When a surface Ru atom (bonded to 4 H and 9 Ru; 0.1 Å above the adsorbate-free surface's top heavy atom) beside reacted Cl2 (split into 2 × Cl (on Ru)) on H/Ru(0001) (1 ML, fcc hollow) (adsorbate coverage of 0.99 per nm²) is calculated with r2SCAN ΔSCF on r2SCAN+rVV10 geometries (remark: other products may be lower), the binding energy of the Ru 3d5/2 photoemission line (zero at the Fermi level, calibrated using one measured line) is 279.96 eV, the binding energy offset of the ruthenium 3d5/2 photoemission peak from the substrate's own peak is -0.03 eV, the ΔBE_initial(Ru 3d5/2) vs. substrate peak is -0.15 eV and the final-state term of ΔE_B(Ru 3d5/2) relative to the substrate peak is 0.12 eV.